Computed values

K₂CdSiS₄ in I4̄ was studied in DFT (r2SCAN), where its E_form equals -1.15 eV atom⁻¹.

the thallium manganese technetium chloride Tl₂MnTcCl₆ in C2/m was studied in r2SCAN+rVV10, where its D_calc equals 5.44 g/cm³, its energy relative to competing phases equals 191 meV per atom and its E_coh per atom equals 3.40 eV atom⁻¹.

SrCaS2 in R-3m was studied in hybrid DFT (HSE06), where its E_form equals -2.32 eV atom⁻¹.

the sodium scandium telluride NaScTe₂ in I4₁/amd was studied in DFT (r2SCAN), where its mean atomic volume equals 28.4 A^3/atom.

the cesium barium niobium oxide CsBa₄Nb₃O₁₂ in R3̄m was studied in DFT (r2SCAN), where its net magnetization equals 0.00 μB per atom.

Within r2SCAN, averaged at 300 K, the palladium scandium ruthenium telluride PdSc₂RuTe₂ in P4̄m2 is found to have a direction-averaged hole mass of 0.35 m_0.

Within a model fitted to full electron-phonon transport (PBEsol, on bands fitted to HSE06's), the barium zinc oxide BaZnO₂ in P3₁21 (carriers: electrons) is found to have an optimized power factor S²σ for electron doping (directional mean, model calibrated on full matrix elements) of 1.8 μW/(cm K²).

the zirconium beryllium boride ZrBeB in P6̄m2 was studied in DFT (r2SCAN), where its bulk resistivity at room temperature equals 13.4 μΩ cm.

Within r2SCAN+rVV10, Zr₂PCl₂ in P3̄m1 is found to have a D_calc of 4.41 g/cm³, an energy relative to competing phases of 7 meV per atom, an E_coh per atom of 5.47 eV atom⁻¹ and a density of states at the Fermi energy of 0.26 per eV per atom.

Within DFT (r2SCAN), the calcium nickel boride CaNi₄B₄ in P4₂/nmc is found to have an E_form of -0.32 eV atom⁻¹.

Within DFT (PBEsol), cubic perovskite BaNbO3 in Pm-3m is found to have a ρel-ph (T = 300 K, lowest-resistivity direction) of 8.47 μΩ cm, an electrical resistivity anisotropy ratio (max/min) of 1.00 and a 300 K nanowire resistivity for a square cross section 8 nm on a side of 18.6 μΩ cm.

TlPaOCl4 in C2/m was studied in DFT (r2SCAN), where its electronic contribution to the dielectric constant from r2SCAN equals 3.80.